[transition-state theory on r2SCAN+rVV10] a-SiO₂ (4.1 OH/nm²), reaction O-H* + Ru(EtCp)2 → O-Ru(EtCp)* + EtCpH (Ru(EtCp)2 = bis(ethylcyclopentadienyl)ruthenium) at a full inhibitor layer of (dimethylamino)trimethylsilane (bound by SiMe3(NMe2) + H* → SiC3H9* + C2H7N; 2.8 per nm²), less one molecule per cell,, 1.45 nm² cell, gas at 10 Pa (remark: not checked against measurements; one patch of a glass that a learned potential made; the slab has a lower form; with estimated vibrations): Arrhenius parameter E_a for the rate constant from the adsorbed state at 250 °C = 2.45 eV, base-10 logarithm of the Arrhenius A factor for reaction from the adsorbed precursor state in s⁻¹ at 250 °C = 11.1, log k (base 10, k in s⁻¹) for the surface reaction from the adsorbed state at 250 °C = -12.5, base-10 logarithm of the reverse rate coefficient in s⁻¹ at 250 °C = 2.8, −k_B d ln k_des/d(1/T) of the gaseous product at 250 °C = 1.32 eV, log10(A_des / s⁻¹) for the gaseous product at 250 °C = 17.7